Computed values

Compound; Space group; Case; Theory; Remark; Result
IrPtSn4; P4/mmm; -1.6% biaxial strain in the (001) plane; SG4; -; lowest optical phonon at the zone centre (negative if imaginary) 89.81 cm⁻¹
Zr3NbSi2C2; P3m1; -; HSEsol; -; calculated band gap 0.0 eV
ZrTaB4; Immm; -; HSE06; -; calculated band gap 0.0 eV
Sr2Bi2O7; Imma; -; r2SCAN; -; formation energy -1.9 eV per atom
HfZrAg; P4/nmm; -; r2SCAN; -; density of states within about 0.2 eV of the Fermi level 0.891 states/eV per atom
Pd4Mo; R-3m; -; r2SCAN; -; "density of states within about 0.2 eV of the Fermi level 0.693 states/eV per atom; Drude plasma energy (mean over directions) 3.962 eV; Drude plasma energy (in the basal plane) 4.138 eV; Drude plasma energy (along c) 3.583 eV; resistivity times mean free path, ρλ (mean over directions) 13.21 10⁻¹⁶ Ω m²; resistivity times mean free path, ρλ (in the basal plane) 12.09 10⁻¹⁶ Ω m²"
Sr3AsBi; Pmmn; -; rev-vdW-DF2; -; calculated band gap 0.6 eV
In4NP3; P-4m2; -; r2SCAN; -; volume 23 Å³ per atom
Rb4I3BrF4; Amm2; +1.5% uniaxial strain along [001], other dimensions held; r2SCAN; -; calculated smallest direct gap 1.977 eV
NbMoW2; P4/mmm; -; LAK; doubtful: it includes the strain energy of another functional's geometry; energy of mixing from NbW3 and NbMo3 in the P4/mmm structure 21.95 meV/atom
Ir2Ni; P-3m1; uniaxial strain ∥ [11-20]: -2%; HSE06; -; volume 13 Å³ per atom
F; C2/m; pressure: 3 GPa; optB86b-vdW; -; volume 12 Å³ per atom